{"formula": "wurtzite-derived ZnSiN2", "xc": "optB88-vdW", "remark": "doubtful: it includes the strain energy of another functional's geometry", "formation energy [eV/atom]": -1.06}